Simulation summary

[r2SCAN+rVV10] YAlO3(100)/NiAl(110) interface (remark: this method failed a lab check: a work of adhesion's change between two substrates): work of separation = 1.47 J/m², work of adhesion (at most twice the metal's surface energy) = 1.47 J/m², contact angle = 105 degrees
[r2SCAN+rVV10] defect chalcopyrite zinc gallium telluride: shear modulus = 23 GPa, Young's modulus = 58 GPa